DFT results

Formula & Space group & System & Theory & net magnetization [μB/atom] \\
\hline
MgVO$_3$ & #63 & +1.6% (100) biaxial strain & mTASK & 0.20 \\
CoRuAu2 & I-4m2 & - & PBEsol & 0.80 \\